Computed values

rock-salt TaC (Fm-3m) by GGA-PBEsol (remark: doubtful: it includes the strain energy of another functional's geometry) -> formation energy -0.66 eV per atom [expt.: formation enthalpy = -144.1 kJ/mol (298 K)]